Q: What does r²SCAN+rVV10 give for sphalerite-type cadmium(II) telluride (face: (2 1 0))?
A: The proportion of the equilibrium crystal habit covered by {210} faces is 0.0 %.